compound	symmetry	case	functional	result
CsCl-type MgY	-	(110)-oriented surface, 10.8 Å film	GGA-PBE	mean distance to the nearest neighbour 3.249 Å; distance between the film's outermost nuclei 8.306 Å; shortest distance between two atoms 3.218 Å
BiSbSeTe2	R3m	-	LDA	formation energy -0.19 eV/atom